First-principles data

amorphous InGaZnO4 (cooled at 270 K/ps), H atom (neighbours Zn at 1.65 Å (which has 3 O), Ga at 1.70 Å (4 O); nearest O at 2.43 and 2.44 Å) at an O vacancy holding one H (charge 0; as H on metal; the missing O was bonded to 1 In, 1 Ga and 1 Zn; nearest metals Zn at 1.4 Å, Ga at 2.0 Å, In at 3.0 Å, In at 3.2 Å and Ga at 3.3 Å) by LAK on r²SCAN geometries (remark: a learned potential made the glass; it may ionize in a larger cell; this form is never the stable one in HSE06) → site-projected s spin magnetisation (PAW sphere) 0.003 electrons
Cl substituting for Ni at the coincidence interface of Pnma NiSi(010) with Ta-terminated WC-type TaN(0001), one solute atom per 1.42 nm², matched at 5:19 surface cells, rotated by 7.4°, TaN strained by 3.5% and -3% by PBEsol (remark: the same calculation in r2SCAN missed its lab check; an idealized interface, with no sites tried inside the TaN; the conductor would break within itself first) → Rice-Wang change in work of separation per solute atom, solute on the NiSi fracture surface (negative if embrittling) -3.57 eV
a-In-Ga-O (cation ratio In:Ga = 3:1), O atom (neighbours In at 2.15 Å (which has 5 O), In at 2.16 Å (5 O), In at 2.30 Å (6 O), In at 2.33 Å (6 O); 1.95 Å from the defect) at an O vacancy (charge +2; the missing O was bonded to 4 In; nearest metals In at 2.0 Å, In at 2.2 Å, In at 2.3 Å, In at 3.0 Å and Ga at 3.2 Å) by r²SCAN with half a core hole (remark: such values missed their lab check; a learned potential made the glass) → O K-edge onset energy relative to that of the same atom in the defect-free cell -0.23 eV, O K-edge absorption centroid shift relative to the same atom without the defect -0.32 eV
clean Ru(0001) surface, RuO4 adsorbed on a full inhibitor layer of butanal (bound by butanal → C4H7O* + ½ H2; 3.8 per nm²), less one molecule per cell,, slab cell with a surface area of 1.57 nm² by transition-state theory on optB88-vdW//r²SCAN+rVV10 (remark: not checked against measurements; its electronic state is in doubt; with estimated vibrations) → activation energy for molecular desorption from the Arrhenius equation at 250 °C 3.83 eV, lg(k_des/s⁻¹), molecular desorption, T = 150 °C -27.9, lg(k_des/s⁻¹), molecular desorption, T = 250 °C -19.2, lg(k_des/s⁻¹), molecular desorption, T = 350 °C -13.3
anatase TiO₂, Fe_Ti, q = -2, S = 2, ~D_2d by r²SCAN on HSE06 geometries → net spin magnetization summed over all Fe sites 3.91 electrons, net spin magnetization summed over all O sites 0.49 electrons, net spin magnetization summed over all Ti sites -0.40 electrons
a stack of α-In2Se3-type In2S3 (fourfold side down), α-In2Se3-type In2S3 (fourfold side up) and α-In2Se3-type In2S3 (fourfold side down) (bottom to top) in AbBcA BaCcB CaAbC stacking, sites lettered from the bottom, anions in capitals by r²SCAN+rVV10 (remark: not checked against measurements) → VBM relative to the vacuum level above (at 0.39 of the way from Γ to K) -7.302 eV, layer 1 character of the valence-band maximum (bottom layer = 1) 50 %, layer 2 character of the valence-band maximum (bottom layer = 1) 50 %, layer 3 character of the valence-band maximum (bottom layer = 1) 0.00 %, CBM energy at the Γ point referenced to the top-surface vacuum level -6.019 eV, fraction of the CBM probability density in layer 1 from the bottom 9 %
4H-SiC, Se_C, 4H polytype, C(h) site, q = +2, no phonon-carrier scattering, defect concentration 1×10²⁰ cm⁻³, directionally averaged by PBEsol (partly with r²SCAN force constants) + T-matrix and Boltzmann transport (remark: the same calculation in r2SCAN missed its lab check on dopants that give free carriers; the defect's scattering is probably a little low) → κ_L at 200 K 269 W m-1 K-1, κ_L at 400 K 123 W m-1 K-1, κ_L at 600 K 84.9 W m-1 K-1
InN [P6₃mc], Mg substituting for In at the I1 intrinsic stacking fault on (0001), in the q = -1 charge state by r²SCAN (remark: not checked against measurements) → dopant segregation energy at the site closest to the fault plane, taken from the side of the polar fault with the lower dopant energy, negative values meaning segregation is favored 0.094 eV, dopant segregation energy at the most favorable site near the fault, taken from the side of the polar fault with the lower dopant energy, negative values meaning segregation is favored 0.000 eV
reaction Mo(Cp)* + O* → Mo(cyclo[CCHCHCHCH])* + OH* on Mo(111) by harmonic transition-state theory on r²SCAN+rVV10//rev-vdW-DF2 (remark: the same calculation in rev-vdW-DF2 missed its lab check on barriers) → log10 of the site-normalized forward rate constant in s⁻¹ at unit coverages, 200 °C -1.5, log10 of the site-normalized forward rate constant in s⁻¹ at unit coverages, 300 °C 0.9, log10 of the site-normalized forward rate constant in s⁻¹ at unit coverages, 400 °C 2.7, log10 of the reverse rate constant in s⁻¹ at 300 °C, per site at unit coverages 7.7
CCHCHCCHCO* → CHCCHCHC* + CO* on Ir(111) by optB88-vdW//rev-vdW-DF2 (remark: not checked against measurements) → ΔE_r (each adsorbed species calculated separately) -1.05 eV
the aqueous cleavage of the Si-O bond of Si(OH)3-OSi(OH)3 (a cluster model of SiO2) by F⁻, 4 further explicit waters, etchant at 1 mol/L, associative path by ωB97M-V/SMD//B3LYP-D4 (remark: this method missed its lab check) → gas-phase electronic contribution to ΔG‡ at 25 °C 23.7 kJ/mol, continuum solvation contribution to ΔG‡ at 25 °C 24.5 kJ/mol, zero-point energy contribution to the Gibbs free energy of activation at 25 °C 3.8 kJ/mol, thermal contribution to the activation enthalpy (excluding zero-point energy) at 25 °C -2.7 kJ/mol, entropic component of the activation free energy (−TΔS, 25 °C) 6.2 kJ/mol
solution-phase [Ir(NH₃)₄(H₂O)₂]⁴⁺ in H2O, octahedral structure, 2S + 1 = 2 by ωB97M-V/SMD//B3LYP-D4 with no outer waters → partial charge on Ir from IAO population analysis 1.64 e, mean IAO partial charge per coordinated ammonia molecule 0.42 e, mean q_IAO per H₂O ligand 0.34 e, highest IAO charge on any H atom 0.480 e, N_α − N_β on Ir 0.86